LDA+U predicts that KLiMgTe2 (space group P3m1) has an electron effective mass of 0.20 m_e.
DFT (r2SCAN) predicts that AgAuAl2Se4 (space group I-4) has a hole mass (harmonic mean over directions) of 0.422 m_e and a highest zone-centre vibration of the computed cell of 354.3 cm⁻¹.
rMS-RPBEl gives CaMg2Au3 (space group P4/mmm) a volume of 20 Å³/atom.
DFT (PBEsol) predicts that Zn6S5O (space group Pm) has a longitudinal speed of sound in a polycrystal of 5.421 km/s, a transverse speed of sound in a polycrystal of 2.786 km/s and an elastic Debye temperature of 355.6 K.
hybrid DFT (HSE06) gives InGa7Sb8 (space group F-43m) a calculated band gap of 0.6 eV.
DFT (r2SCAN) gives CsRbCu2BrCl3 (space group Cm) a formation energy of -1.4 eV/atom.
PET-OMat-S (machine-learned potential) predicts that Ag2SnSSe2 (space group Cmc21) has a formation energy of -0.2 eV/atom.
DFT-LDA predicts that CaIn2Se4 (space group I422) has a volume of 26 Å³/atom.